{"formula": "TiMoSi2 (110)", "sg": "P21/m", "case": "9.2-Å-thick slab", "xc": "optB88-vdW", "γ_surf [J/m2]": 2.09}
{"formula": "MgHgZn2S4", "sg": "P3m1", "xc": "revPBE", "average electron effective mass [m0]": 0.17}